Simulation summary

[r2SCAN meta-GGA] Sr-Sn compound Sr3Sn5 in No. 63: average net Bader charge per Sr atom = 1.35 e, average net Bader charge per Sn atom = -0.81 e